According to HISS+SOC, a slab model of the (10-10) surface of CaHgSn intermetallic (thickness of about 8 Å, with substitution of the outermost Hg by Cd) has an electronic density of states near the Fermi level (within about 0.2 eV) of 0.492 states/eV per atom.

According to SOGGA, the (11-20) surface of V4SnC2Se (P-6m2, No. 187) (film 7.7 angstroms in thickness) has an electronic density of states near the Fermi level (within about 0.2 eV) of 0.830 states/eV per atom.